| formula | space group | theory | remark | energy of mixing from LiBaF3 and AgBaF3 in the Pm-3m structure [meV/atom] |
|---|---|---|---|---|
| Ag1 Ba2 F6 Li1 | Fm$\bar{3}$m | PW91 | doubtful: the cell and its end members may not have kept one structure | -20.45 |